DFT results

the reaction AlI3* → AlI2* + I* on Al/Sc-terminated Al3Sc(111) precovered with 4.3 N(CH3)2 per nm², 1.16 nm² cell
functional: RPBE//rev-vdW-DF2
remark: an adsorbed state may be short-lived; the layer rearranges into a higher form than its reference, and a lower one may exist; the reactant is unbound in this method, so this means little
activation barrier relative to the adsorbed reactant: 0.93 eV

decomposition of surface-bound NH2 to surface-bound NH and hydrogen adatom on Ir(100)
functional: r2SCAN+rVV10//rev-vdW-DF2
remark: the same calculation in rev-vdW-DF2 missed its lab check
activation barrier relative to the adsorbed reactant: 1.32 eV